Calculated properties

| compound | space group | method | remark | energy of formation [eV/atom] | measured |
|---|---|---|---|---|---|
| cubic HfIrCu4 | #216 | DFT-PBEsol | - | -0.28 | - |
| rhombohedral KBaSrO6I | #146 | DFT (r2SCAN) | - | -1.84 | - |
| trigonal Cs2PbF6 | #164 | DFT-PBEsol | - | -2.45 | - |
| monoclinic Rb2TiCl2I4 | #12 | DFT (r2SCAN) | - | -1.63 | - |
| tetragonal Hf4CoAg | #123 | DFT (r2SCAN) | - | -0.17 | - |
| monoclinic Cd2HgZnTe4 | #6 | DFT (LDA) | - | -0.22 | - |
| rhombohedral SrCaSSe | #160 | DFT (LDA) | doubtful: it includes the strain energy of another functional's geometry | -2.20 | - |
| Li3MgLa2Pd4 | C222 | optB88-vdW | - | -0.65 | - |
| orthorhombic Ir2CuNiAl4 | #21 | hybrid DFT (HSE06) | - | -0.83 | - |
| tetragonal CaYPd2 | #123 | RPA@r²SCAN | - | -0.78 | - |
| tetragonal Zn2SnSiAs4 | #82 | r²SCAN+D3(BJ)-ATM | - | -0.26 | - |
| orthorhombic In4AlSb3As2 | #44 | DFT-PBEsol | - | -0.12 | - |
| tetragonal GeSi7C8 | #115 | DFT (r2SCAN) | - | -0.27 | - |
| hexagonal AlAgZn | #187 | RPA@r²SCAN | - | 0.11 | - |
| cubic Mg3CdTe4 | #215 | vdW-DF3-opt2 | - | -0.75 | - |
| phi-AgIn2 | - | WC | - | -0.04 | - |
| monoclinic Hf2ZrSe5Te | #8 | vdW-DF-cx | - | -1.31 | - |
| hexagonal WSi2 | #180 | DFT (LDA) | doubtful: it includes the strain energy of another functional's geometry | -0.37 | WSi2 (MoSi2-type, C11b, I4/mmm): formation enthalpy = -92 kJ/mol (298 K) |
| monoclinic Sc3TlIn2Te6 | #12 | WC | doubtful: it includes the strain energy of another functional's geometry | -0.85 | - |
| ZrNH | F-43m | DFT-PBEsol | - | -1.24 | - |
| defect chalcopyrite CdIn2Te4 | I-4 | PET-OMat-S (machine-learned potential) | - | -0.39 | - |
| rhombohedral In6AlP4As3 | #160 | DFT (r2SCAN) | - | -0.41 | - |
| rhombohedral Cs4SeTe | #166 | DFT (r2SCAN) | - | -1.26 | - |
| orthorhombic NbRuIrCo | #47 | mBEEF | - | -0.35 | - |